Q: What does ωB97M-V//ωB97X-D3(BJ) give for the gas-phase dissociative electron attachment e⁻ + TiCl3(NEtMe) → TiCl3 + NEtMe⁻ (remark: not checked against measurements)?
A: The reaction threshold energy from thermochemistry at 0 K is 2.33 eV.